r2SCAN run on AgCrSe2 (space group R-3m) finished: field gradient Vzz (Ag) = -19.2 ×10²¹ V/m², field gradient's asymmetry (Ag) = 0.00, field gradient Vzz (Cr) = 1.22 ×10²¹ V/m², field gradient's asymmetry (Cr) = 0.00, quadrupole coupling size (Cr) = 4.43 MHz, highest NQR line (Cr) = 2.22 MHz
r2SCAN run on Ca2PdIn3 (space group P63/mmc) finished: field gradient Vzz (Ca) = 0.67 ×10²¹ V/m², field gradient's asymmetry (Ca) = 0.00, quadrupole coupling size (Ca) = 0.665 MHz, highest NQR line (Ca) = 0.143 MHz, field gradient Vzz (In) = -9.12 ×10²¹ V/m², field gradient's asymmetry (In) = 0.41